First-principles data

monoclinic HfO<sub>2</sub> (space group P2<sub>1</sub>/c, no. 14), complex of Sn substituting for Hf and F substituting for O, charge +1, on the O site with 3 Hf at 2.04 to 2.14 Å, atom: Hf with 6 O at 2.03 to 2.23 Å and 1 F at 2.16 Å, 2.2 Å from the defect / HSE06 ΔSCF on r2SCAN geometries (remark: such values missed their lab check, which had only other elements; the frozen core may make Hf's shifts 10 to 20% too large) / core-level Hf 4f binding-energy shift (relative to the perfect crystal) 0.54 eV
HfO<sub>2</sub> on (110)-oriented GaAs, Hf atom (bonded to 6 O at 2.03 to 2.33 Å and 1 As at 2.82 Å; 1.7 Å into the amorphous HfO2 from the interface) in a stack / PBEsol ΔSCF on HSE06 geometries (remark: atoms' shifts narrowly missed their lab check; one small model of the interface; the frozen core made Hf's shifts 21% too large in test molecules) / core-level Hf 4f binding-energy shift (relative to the mean line inside the amorphous HfO2) -0.34 eV / initial-state part of the Hf 4f shift (relative to the mean line inside the amorphous HfO2) 0.05 eV / final-state (screening) part of the Hf 4f shift (relative to the mean line inside the amorphous HfO2) -0.39 eV
monoclinic ZrHfO<sub>4</sub> (space group Pc, no. 7), Zr vacancy defect, polar orthorhombic phase, Hf and Zr in alternate (001) planes, charge -4, atom: Hf with 7 O at 1.98 to 2.29 Å, 3.4 Å from the defect / HSE06 ΔSCF on r2SCAN geometries (remark: such values missed their lab check, which had only other elements; the frozen core may make Hf's shifts 10 to 20% too large) / core-level Hf 4f binding-energy shift (relative to the perfect crystal) -0.89 eV
monoclinic HfO2(010) between TiN(001) electrodes with 7.5 more O per nm², Hf atom (bonded to 5 O at 1.99 to 2.13 Å; 2.1 Å from the defect's centre; 3.1 Å into the monoclinic HfO2(010) from the electrode's outer plane) at an O vacancy (1.6 Å into the monoclinic HfO2(010) from the electrode's outer plane) in a stack / PBEsol ΔSCF on r2SCAN geometries (remark: atoms' shifts narrowly missed their lab check; one small model of the interface; a lower structure may be missing; a final state screened by an electron from the metal, up to 1 eV under the poorly screened one; the shift's zero is unsure by a few tenths of an eV; the frozen core made Hf's shifts 21% too large in test molecules) / core-level Hf 4f binding-energy shift (relative to the mean line 3 to 5.5 Å from the metal in the monoclinic HfO2(010) without the defect) 0.11 eV / initial-state part of the Hf 4f shift (relative to the mean line 3 to 5.5 Å from the metal in the monoclinic HfO2(010) without the defect) 0.31 eV / final-state (screening) part of the Hf 4f shift (relative to the mean line 3 to 5.5 Å from the metal in the monoclinic HfO2(010) without the defect) -0.20 eV
HfO<sub>2</sub> on Al<sub>2</sub>O<sub>3</sub> (both amorphous), Hf atom (bonded to 7 O at 2.04 to 2.38 Å; 2.9 Å from the defect's centre; 3.2 Å into the amorphous HfO2 from the interface) at an O vacancy (charge +2; 1.7 Å into the amorphous HfO2 from the interface) in a stack / HSE06 ΔSCF (remark: atoms' shifts narrowly missed their lab check; one small model of the interface; includes a wider rearrangement of the stack; the frozen core made Hf's shifts 21% too large in test molecules) / core-level Hf 4f binding-energy shift (relative to the mean line inside the amorphous HfO2 without the defect) 0.67 eV
HfO<sub>2</sub>-covered Si(001), Hf atom (bonded to 5 O at 2.04 to 2.21 Å and 1 Si at 2.93 Å; 1.9 Å from the defect's centre; 2.5 Å into the amorphous HfO2 from the interface) at an O vacancy (charge 0; 0.9 Å into the amorphous HfO2 from the interface) in a stack / PBEsol ΔSCF on HSE06 geometries (remark: atoms' shifts narrowly missed their lab check; one small model of the interface; without the defect, a final state kept from drawing electrons into an empty level; the frozen core made Hf's shifts 21% too large in test molecules) / core-level Hf 4f binding-energy shift (relative to the same atom without the defect) -0.14 eV / initial-state part of the Hf 4f shift (relative to the same atom without the defect) 0.31 eV / final-state (screening) part of the Hf 4f shift (relative to the same atom without the defect) -0.45 eV
monoclinic HfO2(001) on amorphous SiO2, Hf atom (bonded to 5 O at 1.97 to 2.17 Å; 2.3 Å from the defect's centre; 1.2 Å into the monoclinic HfO2 from the interface) at an O vacancy (charge +2; 0.5 Å into the monoclinic HfO2 from the interface) in a stack / HSE06 ΔSCF (remark: atoms' shifts narrowly missed their lab check; one small model of the interface; atoms move off their sites; the frozen core made Hf's shifts 21% too large in test molecules) / core-level Hf 4f binding-energy shift (relative to the same atom without the defect) 0.79 eV
HfO2 on In-terminated InAs(001), Hf atom (bonded to 6 O at 2.01 to 2.28 Å; 4.3 Å into the amorphous HfO2 from the interface) in a stack / r2SCAN ΔSCF on HSE06 geometries (remark: atoms' shifts narrowly missed their lab check; one small model of the interface; the frozen core made Hf's shifts 21% too large in test molecules) / core-level Hf 4f binding-energy shift (relative to the mean line inside the amorphous HfO2) 0.15 eV
monoclinic ZnGaInO<sub>4</sub> (space group P2/m, no. 10), complex of the O self-interstitial and Hf substituting for In, Ga and Zn ordered in rows, charge -1, on the O site with 1 Zn at 1.98 Å and 3 In at 2.15 to 2.17 Å and the In site with 6 O at 2.15 to 2.21 Å, atom: Hf with 7 O at 2.04 to 2.26 Å, part of the defect / HSE06 ΔSCF on r2SCAN geometries (remark: such values missed their lab check, which had only other elements; the frozen core may make Hf's shifts 10 to 20% too large) / core-level Hf 4f binding-energy shift (relative to Hf on Ga's site at charge +1) -0.77 eV
monoclinic HfO2(010) between Pt(111) electrodes, Hf atom (bonded to 7 O at 2.06 to 2.29 Å; 5.1 Å into the monoclinic HfO2(010) from the electrode's outer plane) in a stack / LAK ΔSCF on r2SCAN geometries (remark: atoms' shifts narrowly missed their lab check; one small model of the interface; the shift's zero is unsure by a few tenths of an eV; the frozen core made Hf's shifts 21% too large in test molecules) / core-level Hf 4f binding-energy shift (relative to the mean line 3 to 5.5 Å from the metal in the monoclinic HfO2(010)) 0.29 eV
interface model of orthorhombic Hf<sub>0.5</sub>Zr<sub>0.5</sub>O<sub>2</sub>(100) on a-SiO<sub>2</sub>, Hf atom (bonded to 6 O at 2.06 to 2.59 Å and 1 Si at 2.68 Å; 1.7 Å from the defect's centre; 1.2 Å into the orthorhombic Hf0.5Zr0.5O2 from the interface) at an O vacancy (charge -2; 0.3 Å into the orthorhombic Hf0.5Zr0.5O2 from the interface) in a stack / r2SCAN ΔSCF on HSE06 geometries (remark: atoms' shifts narrowly missed their lab check; one small model of the interface; the alloy is an ordered stand-in; the frozen core made Hf's shifts 21% too large in test molecules) / core-level Hf 4f binding-energy shift (relative to the mean line inside the orthorhombic Hf0.5Zr0.5O2 without the defect) -1.65 eV
HfO<sub>2</sub> on InGaZn<sub>4</sub>O<sub>7</sub> (both amorphous), Hf atom (bonded to 5 O at 2.02 to 2.17 Å and 1 H at 2.24 Å; bonded to the added H; 0.3 Å into the amorphous HfO2 from the interface) at an O vacancy with added 2 H (charge +2; 0.1 Å into the amorphous InGaZn4O7 from the interface) in a stack / HSE06 ΔSCF (remark: atoms' shifts narrowly missed their lab check; one small model of the interface; includes a wider rearrangement of the stack; the frozen core made Hf's shifts 21% too large in test molecules) / core-level Hf 4f binding-energy shift (relative to the mean line inside the amorphous HfO2 without the defect) 0.44 eV
amorphous HfO2 on monolayer WS2, Hf atom (bonded to 8 O at 2.06 to 2.30 Å; 5.7 Å into the amorphous HfO2 from the interface) in a stack / PBEsol ΔSCF on HSE06+D3(BJ) geometries (remark: atoms' shifts narrowly missed their lab check; one small model of the interface; the frozen core made Hf's shifts 21% too large in test molecules) / core-level Hf 4f binding-energy shift (relative to the mean line inside the amorphous HfO2) 0.05 eV / initial-state part of the Hf 4f shift (relative to the mean line inside the amorphous HfO2) 0.07 eV / final-state (screening) part of the Hf 4f shift (relative to the mean line inside the amorphous HfO2) -0.02 eV
m-HfO<sub>2</sub>(010) between two Mo(110) contacts (5.6 extra O/nm²), Hf atom (bonded to 6 O at 2.05 to 2.20 Å and 1 Mo at 3.52 Å; 2.7 Å into the monoclinic HfO2(010) from the electrode's outer plane) in a stack / PBEsol ΔSCF on r2SCAN geometries (remark: atoms' shifts narrowly missed their lab check; one small model of the interface; a final state screened by an electron from the metal, up to 1 eV under the poorly screened one; the shift's zero is unsure by a few tenths of an eV; the frozen core made Hf's shifts 21% too large in test molecules) / core-level Hf 4f binding-energy shift (relative to the mean line 3 to 5.5 Å from the metal in the monoclinic HfO2(010)) -0.41 eV / initial-state part of the Hf 4f shift (relative to the mean line 3 to 5.5 Å from the metal in the monoclinic HfO2(010)) 0.02 eV / final-state (screening) part of the Hf 4f shift (relative to the mean line 3 to 5.5 Å from the metal in the monoclinic HfO2(010)) -0.43 eV
W(001)/o-Hf<sub>0.5</sub>Zr<sub>0.5</sub>O<sub>2</sub>/W(001) heterostructure with excess O at an areal density of 6.0 nm⁻², Hf atom (bonded to 6 O at 1.95 to 2.74 Å and 1 F at 2.23 Å; bonded to the added F; 3.2 Å into the orthorhombic Hf0.5Zr0.5O2 from the electrode's outer plane that the polarization points away from) at F on O's site (1.9 Å into the orthorhombic Hf0.5Zr0.5O2 from the electrode's outer plane that the polarization points away from) in a stack / PBEsol ΔSCF on r2SCAN geometries (remark: atoms' shifts narrowly missed their lab check; one small model of the interface; the stack has a lower, rebuilt form; the shift's zero is unsure by a few tenths of an eV; the frozen core made Hf's shifts 21% too large in test molecules) / core-level Hf 4f binding-energy shift (relative to the mean line 3 to 5.5 Å from the metal in the orthorhombic Hf0.5Zr0.5O2 without the defect) -0.07 eV / initial-state part of the Hf 4f shift (relative to the mean line 3 to 5.5 Å from the metal in the orthorhombic Hf0.5Zr0.5O2 without the defect) -0.14 eV / final-state (screening) part of the Hf 4f shift (relative to the mean line 3 to 5.5 Å from the metal in the orthorhombic Hf0.5Zr0.5O2 without the defect) 0.07 eV
HfO2 on Ge(001), Hf atom (bonded to 5 O at 1.94 to 2.22 Å; 2.4 Å into the amorphous HfO2 from the interface) in a stack / HSE06 ΔSCF (remark: atoms' shifts narrowly missed their lab check; one small model of the interface; the frozen core made Hf's shifts 21% too large in test molecules) / core-level Hf 4f binding-energy shift (relative to the mean line inside the amorphous HfO2) -0.42 eV
HfO2/SiO2 on Si(001) (model 2), Hf atom (bonded to 7 O at 1.98 to 2.41 Å; 1.7 Å into the amorphous HfO2 from the SiO2/HfO2 interface nearest the channel's upper face) in a stack / HSE06 ΔSCF (remark: atoms' shifts narrowly missed their lab check; one small model of the interface; a final state kept from drawing electrons into an empty level; the frozen core made Hf's shifts 21% too large in test molecules) / core-level Hf 4f binding-energy shift (relative to the mean line inside the amorphous HfO2) 0.18 eV
amorphous HfO2 on amorphous In2O3, Hf atom (bonded to 8 O at 2.05 to 2.63 Å; 2.4 Å into the amorphous HfO2 from the interface) in a stack / HSE06 ΔSCF (remark: atoms' shifts narrowly missed their lab check; one small model of the interface; the frozen core made Hf's shifts 21% too large in test molecules) / core-level Hf 4f binding-energy shift (relative to the mean line inside the amorphous HfO2) -0.46 eV